Task: estimate the WC result for 2H-CuYO₂.
Answer: mean atomic volume 15.1 Å3/atom

Q: What does HSE06+D3 give for SbF₃ in Ama2, orthorhombic (under 0.5 GPa)?
A: The calculated E_g (direct) is 6.144 eV.

Q: What does HSE06 hybrid DFT give for the nickel cobalt germanide NiCo₂Ge₂ in P3m1, trigonal?
A: The formation energy per atom is 0.13 eV/atom.

Q: What does r²SCAN+D3(BJ) give for the lithium rhodium sulfide LiRhS₂ in P-3m1, trigonal ([0001]–[1-100] shear strain: +4.5%) (remark: without LO-TO splitting)?
A: The top zone-centre optical mode is 353 cm-1.

Task: estimate the PET-OMAD-S (machine-learned potential) result for intermetallic PdZnAgCu in P4mm, tetragonal.
Answer: shear modulus (VRH average) 30.90 GPa, E_VRH 86.27 GPa, second-order elastic constant C11 142.7 GPa, second-order elastic constant C12 133.1 GPa, second-order elastic constant C13 136.5 GPa and second-order elastic constant C33 152.1 GPa

Q: What does GGA-PBEsol give for the yttrium nickel mercury germanide YNiHgGe₂ in I-4m2, tetragonal?
A: The DOS near E_F (about ±0.2 eV) is 0.255 states/eV per atom, the shear modulus (VRH average) is 29.99 GPa, the E_VRH is 82.01 GPa, the second-order elastic constant C11 is 142.8 GPa, the second-order elastic constant C12 is 75.99 GPa and the second-order elastic constant C13 is 82.90 GPa.

Task: estimate the MACE-MPA-0+D3(BJ) (machine-learned potential) result for Hg₄Cd₂Se₃S₃ in P1, triclinic.
Answer: mean atomic volume 27.6 Å3/atom

Task: estimate the GGA-PBEsol result for the scandium indium sulfide ScIn₃S₆ in R3, rhombohedral (remark: doubtful: two programs disagree under PBEsol).
Answer: m_e* 0.18 mₑ

Task: estimate the HSE06 hybrid DFT result for intermetallic BaPt₂In in R-3m, rhombohedral.
Answer: second-order elastic constant C13 23.79 GPa, second-order elastic constant C33 85.97 GPa, second-order elastic constant C44 15.28 GPa, Poisson's ratio from the Hill-averaged bulk and shear moduli 0.316, polycrystalline longitudinal sound velocity 3.059 km s⁻¹ and speed of sound (shear waves, polycrystal) 1.588 km s⁻¹

Task: estimate the GGA-PBEsol result for Fe₂LiIO₆ in R3, rhombohedral (remark: without LO-TO splitting).
Answer: top zone-centre optical mode 604 cm-1

Q: What does BEEF-vdW give for ZnIn₂SiTe₄ in I-42m, tetragonal?
A: The formation energy per atom is -0.24 eV/atom.

Task: estimate the HISS+SOC result for the mercury phosphide HgP₂ in P6₃/mmc, hexagonal (remark: doubtful: it relaxed to a cell whose proportions differ from the given one's by over 8%; without LO-TO splitting).
Answer: top zone-centre optical mode 566 cm-1

Q: What does PET-OMAD-S+D3(BJ) (machine-learned potential) give for CaGa2S2Te2 in C2?
A: The shear modulus (VRH average) is 13.98 GPa, the E_VRH is 36.53 GPa, the Poisson's ratio from the Hill-averaged bulk and shear moduli is 0.306, the polycrystalline longitudinal sound velocity is 3.342 km s⁻¹, the speed of sound (shear waves, polycrystal) is 1.766 km s⁻¹ and the θ_D from the mean sound velocity is 197.4 K.

Q: What does GGA-PBEsol give for the vanadium titanium silicide VTiSi in I4/mmm, tetragonal?
A: The bulk resistivity at room temperature is 39.3 μΩ-cm.

Task: estimate the GGA-PBEsol result for pyrite-type RuTe₂ (under 3 GPa).
Answer: bulk modulus B 147 GPa

Q: What does PET-OMat-S (machine-learned potential) give for Ta2TiMo9 in Immm?
A: The mean atomic volume is 16.1 Å3/atom.

Task: estimate the GGA-PBEsol result for rhombohedral Al₄C₃ in R-3m, rhombohedral (-1% (10-10) biaxial strain).
Answer: strain energy 2.736 meV atom⁻¹ and mean in-plane stress (negative in compression) -3.694 GPa

Task: estimate the PET-OMAD-S (machine-learned potential) result for Heusler InCu₂Zr (under 4 GPa).
Answer: polycrystalline longitudinal sound velocity 4.830 km s⁻¹, speed of sound (shear waves, polycrystal) 2.429 km s⁻¹ and θ_D from the mean sound velocity 325.5 K

Q: What does GGA-PBEsol give for Zn₄S₂SeTe in Pm, monoclinic ([100] axis strained uniaxially by +1.6%) (remark: doubtful)?
A: The low-frequency dielectric constant is 10.2.

Task: estimate the r2SCAN meta-GGA result for ordered TiSi₀.₇₅Ge₀.₂₅ in C2/m, monoclinic.
Answer: mean atomic volume 14.8 Å3/atom

Task: estimate the GGA-PBEsol result for Ti₃CN₂ in P-3m1, trigonal.
Answer: second-order elastic constant C33 533.2 GPa, second-order elastic constant C44 223.2 GPa, directionally averaged bare plasma frequency 6.614 eV, in-plane Drude plasma frequency 6.579 eV, Drude plasma frequency for light polarized along c 6.685 eV and direction-averaged ρλ 7.709 10⁻¹⁶ Ω m²

Q: What does SevenNet-l3i5 (machine-learned potential) give for intermetallic MnCo₄Cd₂In in Pmmm, orthorhombic (remark: doubtful: it relaxed to a cell whose proportions differ from the given one's by over 8%; without LO-TO splitting)?
A: The top zone-centre optical mode is 235 cm-1.

Q: What does r²SCAN+rVV10 give for Mg5TaO6 in C2/m (remark: doubtful: a missing or small moment may come from starting with too little spin, or none)?
A: The mean atomic volume is 9.8 Å3/atom.

Q: What does r2SCAN meta-GGA give for BaSr2CaTe4 in P2/m (-0.5% biaxial strain in the (100) plane)?
A: The calculated E_g (direct) is 2.009 eV.

Task: estimate the GGA-PBEsol result for intermetallic Y₂MoAl₃ in R-3m, rhombohedral (fixed Sc₂MoAl₃ cell).
Answer: bulk resistivity at room temperature 47.9 μΩ-cm

Q: What does HSE03 give for SnHfSiGeO7 in P1?
A: The calculated E_gap is 3.90 eV.

Q: What does r2SCAN meta-GGA give for Rb₂I₂BrCl in P-1, triclinic (2/2 superlattice)?
A: The low-frequency dielectric constant is 7.8.

Q: What does HSE06 hybrid DFT give for the iron silver oxide Fe₃Ag₃O₄ in R-3m, rhombohedral (remark: not the ground state)?
A: The formation energy per atom is -0.44 eV/atom.

Q: What does PET-OMat-S (machine-learned potential) give for SrCu2GeSi in I4mm?
A: The lowest zone-centre optic mode frequency (negative when imaginary) is 70.34 cm-1.

Task: estimate the r²SCAN+D3(BJ)-ATM result for the lutetium bismuth oxide LuBiO₄ in C2/c, monoclinic.
Answer: mean atomic volume 12.6 Å3/atom

Q: What does SevenNet-l3i5 (machine-learned potential) give for Nb₆C₂ON₃ in Cm, monoclinic (+1.2% (001) biaxial strain)?
A: The strain energy is 4.107 meV atom⁻¹ and the mean in-plane stress (negative in compression) is 4.570 GPa.

Q: What does BEEF-vdW give for SnHf₂S₄TeSe in Cm, monoclinic ([100]–[010] shear strain: +1.12%)?
A: The DOS near E_F (about ±0.2 eV) is 0.225 states/eV per atom, the strain energy is 0.084 meV atom⁻¹ and the shearing stress (τ) is 0.086 GPa.